First-principles data

| Compound | Symmetry | Method | Result |
|---|---|---|---|
| Fr2Al2Sb3 | C2/m | r2SCAN+rVV10 | DOS at E$_F$ 0.22 per eV per atom |
| monoclinic Hf$_8$C$_2$O | C2/m | r²SCAN | ε′(633 nm) 3.5; imaginary part of the relative permittivity at 633 nm 15 |